tetragonal Ga2ZnGeAs4 in I-42m, no. 121 was studied in r2SCAN, with faces that a learned potential relaxed and DFT didn't, where its formation energy of a 5 nm particle, from slabs that a learned potential relaxed and DFT didn't equals -0.178 eV per atom.